DFT results

Formula, Case, Theory, Remark, Result
SnO2(100) grown on ScAlN2(010) [wurtzite (10-10)], -, r2SCAN+rVV10 with HSE06 band edges, -, valence band offset of the film with respect to the substrate -1.47 eV; conduction band offset of the film with respect to the substrate -2.83 eV
HfN(100) on top of BaSe3(001), -, r2SCAN+rVV10, -, minimum atom–atom distance between film and substrate 2.54 angstrom; interface dipole barrier -3.07 eV
Lu2Ti2O7(110) on top of AlP(110), -, r2SCAN+rVV10, -, work of separation 0.62 J/m2; minimum atom–atom distance between film and substrate 1.67 angstrom; interface dipole barrier -0.47 eV
"β-(Al0.75In0.25)2O3–β-Al0.5In0.25Ga1.25O3 heterointerface, pseudomorphic on β-(Al0.75In0.25)2O3(−201)", -, a dielectric-dependent hybrid with spin–orbit coupling, -, conduction band offset of the second layer with respect to the first layer -0.736 eV; calculated band gap of the first layer 6.111 eV; calculated band gap of the second layer 5.167 eV
InAs(110) grown on Zn2SnO4(010) [spinel (110)], -, r2SCAN+rVV10 with HSE06 band edges, -, valence band offset of the film with respect to the substrate 2.00 eV; conduction band offset of the film with respect to the substrate -0.53 eV
Sn in place of Ge at the interface of NiGe(101) on Ge(111), 1.79×10¹⁴ per cm², HSE06 hybrid DFT, an idealized interface; the same calculation in r2SCAN failed its lab check, solute segregation energy ΔE_seg referenced to a bulk-like site in Ge -0.54 eV; dopant energy at the interface relative to that in bulk NiGe -0.47 eV; partition energy in NiGe relative to Ge -0.07 eV
Zn3Mo gate on amorphous HfO2, -, r2SCAN meta-GGA, a learned potential made the glass, work function of the separated electrode 4.118 eV; unrelaxed work of separation 1.109 J/m2
PdSb2(100) on top of BaS(100), -, r2SCAN+rVV10, -, minimum atom–atom distance between film and substrate 2.95 angstrom; interface dipole barrier 2.08 eV
InAs0.6875P0.3125/InAs0.5625P0.4375 on InP(110), -, HSE06 with spin–orbit coupling, -, conduction band offset of the second layer with respect to the first layer 0.048 eV; valence band offset of the first layer with respect to the second layer 0.084 eV; calculated band gap of the first layer 0.660 eV; calculated band gap of the second layer 0.791 eV
W(110)/cubic perovskite-structured SrMoO3(110), -, r2SCAN+rVV10, -, interfacial distance 1.51 angstrom
AlInN2(010) [wurtzite (10-10)] grown on HfS2(0001), -, r2SCAN+rVV10 with HSE06 band edges, -, valence band offset of the film with respect to the substrate 0.57 eV; conduction band offset of the film with respect to the substrate 1.24 eV
ErAs on BAs(110), -, r2SCAN with HSE06 band edges, this method failed a lab check: a barrier's change between two contacts on one III–V crystal; this method failed a lab check: a barrier's change between two nitrides or other such compounds on Si or Ge; 4f levels left out, barrier height ΦBn 1.62 eV; barrier height ΦBp 0.14 eV
F-43m AlSb(100) on I-42d CuPN2(101), -, r2SCAN+rVV10, -, work of separation 2.17 J/m2; minimum atom–atom distance between film and substrate 1.86 angstrom; interface dipole barrier -0.11 eV
TmIn3(100) on top of Ti(10-10), -, r2SCAN+rVV10, -, work of separation 2.90 J/m2; minimum atom–atom distance between film and substrate 2.72 angstrom; contact potential difference Φ(film) − Φ(substrate) 0.31 eV
SrPd2(110) on top of La2Hf2O7(110), -, r2SCAN+rVV10, -, minimum atom–atom distance between film and substrate 2.21 angstrom; interface dipole barrier 1.04 eV
AuSn4(010) on top of LaMg(100), -, r2SCAN+rVV10, -, work of separation 2.47 J/m2; minimum atom–atom distance between film and substrate 2.75 angstrom; contact potential difference Φ(film) − Φ(substrate) 1.61 eV
Ca2Si(011) on top of cubic CdSe(110), -, r2SCAN+rVV10, -, work of separation 1.34 J/m2; minimum atom–atom distance between film and substrate 2.56 angstrom; interface dipole barrier -1.96 eV
PtSi(101)/CuInSe2(101) interface, -, r2SCAN+rVV10 with HSE06 band edges, this method failed a lab check: a barrier's change between two metals on one substrate, barrier height ΦBn 0.09 eV; barrier height ΦBp 0.65 eV
ScAl3N4(010) [wurtzite (11-20)] on top of ZnSnF6(01-12), -, r2SCAN+rVV10, -, work of separation 2.13 J/m2; minimum atom–atom distance between film and substrate 1.74 angstrom; interface dipole barrier -3.37 eV
monoclinic HfZrO4(001) [ferroelectric hafnia (100)] on top of CaMoO4(001), -, r2SCAN+rVV10, -, work of separation 2.20 J/m2; minimum atom–atom distance between film and substrate 2.23 angstrom; interface dipole barrier 0.77 eV
In2Ge2O7(010) on top of SrMg2As2(0001), -, r2SCAN+rVV10, -, work of separation 1.73 J/m2; minimum atom–atom distance between film and substrate 1.94 angstrom; interface dipole barrier 0.84 eV
OsPt gate on amorphous HfO2, -, r2SCAN with HSE06 band edges, a learned potential made the glass; doubtful, barrier height ΦBp 3.021 eV
AlGaSb2(110) covered by MoNi4, -, r2SCAN with HSE06 band edges, this method failed its lab check, barrier height ΦBn 0.46 eV; barrier height ΦBp 0.38 eV
Mo0.75W0.25Se2 on HfNCl, -, r2SCAN+rVV10 with HSE06 band edges, this method failed a lab check: barrier for holes, valence band offset of the bottom layer with respect to the top layer -1.945 eV
Si(111) covered by ScPt, -, r2SCAN with HSE06 band edges, this method failed its lab check, barrier height ΦBn 0.26 eV; barrier height ΦBp 0.86 eV
TiN(001)/molybdenum disilicide-structured WSi2(110), -, r2SCAN+rVV10, -, work of separation 2.19 J/m2; interfacial work of adhesion (bounded above by 2γ of the metal) 2.19 J/m2; wetting angle 77 deg; interfacial distance 1.95 angstrom
SrAg5(0001)/Al6Ge5(10-11) interface, -, r2SCAN+rVV10 with HSE06 band edges, this method failed a lab check: a barrier's change between two metals on one substrate, barrier height ΦBn 0.46 eV; barrier height ΦBp 0.35 eV
"SiGe (Ge fraction 0.46875)–GeSn (Sn fraction 0.09375) heterointerface, pseudomorphic on Ge(001)", -, HSE06 with spin–orbit coupling, -, conduction band offset of the second layer with respect to the first layer 0.317 eV; valence band offset of the first layer with respect to the second layer -0.504 eV; calculated band gap of the first layer 0.646 eV; calculated band gap of the second layer 0.459 eV
I4/mmm WSi2(101) on P-3m1 SrZn2As2(10-11), -, r2SCAN+rVV10, this method failed a lab check: work of separation, work of separation 1.23 J/m2
SnF4(001) on top of PtF4(100), -, r2SCAN+rVV10, -, work of separation 0.44 J/m2; minimum atom–atom distance between film and substrate 1.98 angstrom; interface dipole barrier -0.69 eV
monolayer WSe2 supported on V(110), -, r2SCAN+rVV10, -, unrelaxed work of separation W_sep 1.515 J/m2; interlayer distance 2.319 angstrom; WF of the contact 4.936 eV; E_vac(with sheet) − E_vac(without sheet) -0.680 eV
CoPt(100)/cubic ZrO2(110) interface, -, r2SCAN+rVV10 with HSE06 band edges, this method failed a lab check: a barrier's change between two metals on one substrate, barrier height ΦBn 1.50 eV; barrier height ΦBp 3.50 eV